DFT results

Within r²SCAN+rVV10, S_Cl in a sheet of CoO8Cl2 (site fraction 1/6) is found to have a net spin moment of the cell of 10 μB and a largest spin moment on one atom of 2.757 μB.
scheelite-type barium molybdate was studied in GW (G0W0@HSE06), where its theoretical widest gap near the Fermi level equals 6.825 eV and its theoretical gap between filled and empty levels equals 6.825 eV. Experiment gives it an optical gap of 4.5 eV (scheelite, powder, ball-milled 5 h at 500 rpm, crystallite size 24 nm, UV-Vis absorption).
InGa3BP5 (R3m) was studied in PBEsol, where its volume equals 19.4 Å³ per atom.
Within HSE06, Bi_Au× (site 2 of 2) in Au4In10Bi (P-1, triclinic) (30-atom supercell, referenced to the pure elements) (remark: doubtful: it includes the strain energy of another functional's geometry) is found to have a formation energy of 1.60 eV.
Within r²SCAN, B_i× in ordered W0.75Mo0.25Ru3 (Pmm2, orthorhombic) (32-atom supercell, referenced to the pure elements) is found to have a formation energy of -0.09 eV.
Within PBEsol, Fe substituting for Ir in Mo3Ir (Pm-3n) (1 in 8) is found to have a density of states within about 0.4 eV of the Fermi level of 1.034 states/eV per atom, a spin polarisation near the Fermi level of 0.63 %, a net spin moment of the cell of 2.966 μB and a largest spin moment on one atom of 2.162 μB.
Within HSE06, ordered Al0.2In0.2Ga0.6P (Cm, monoclinic) is found to have a hole mass (harmonic mean over directions) of 0.248 m_e and an energy of mixing from In2Ga3P5 and Al2Ga3P5 in the Imm2 structure of 2.277 meV/atom.
Within r²SCAN, Vac_Te× (next to 2 Hg and 2 Zn) in Hg3Zn3Se4Te2 (Cm, monoclinic) (36-atom supercell, referenced to the pure elements) is found to have a formation energy of 1.40 eV.